DFT results

At the DD-RSH-CAM level, tungsten on the cadmium site (W_{Cd}) in wurtzite cadmium selenide (P6_3mc, hexagonal) shows a closest tungsten–selenium distance, charge state +2 of 2.44 Å, an off-centre displacement of the W atom at charge +2 of 0.02 Å, a closest tungsten–selenium distance, charge state +1 of 2.50 Å and an off-centre displacement of the W atom at charge +1 of 0.13 Å. At the r2SCAN+rVV10 level, tungsten on the germanium site (W_{Ge}) in cristobalite-like germanium diselenide (I-42d, tetragonal) (remark: this charge state isn't settled) shows a closest tungsten–selenium distance, charge state -2 of 2.37 Å and an off-centre displacement of the W atom at charge -2 of 0.37 Å. According to r2SCAN+rVV10, tungsten on the germanium site (W_{Ge}) in orthorhombic germanium selenide (remark: this charge state isn't settled) has a closest tungsten–selenium distance, charge state +1 of 2.54 Å, an off-centre displacement of the W atom at charge +1 of 0.87 Å, a closest tungsten–selenium distance, charge state 0 of 2.52 Å, an off-centre displacement of the W atom at charge 0 of 0.92 Å, a closest tungsten–germanium distance, charge state -1 of 2.50 Å and an off-centre displacement of the W atom at charge -1 of 0.94 Å. According to r2SCAN+rVV10, a tungsten interstitial defect (W_{i}) in orthorhombic GeAsSe (Pnna, orthorhombic) (remark: this charge state isn't settled) has a closest tungsten–selenium distance, charge state -3 of 2.33 Å.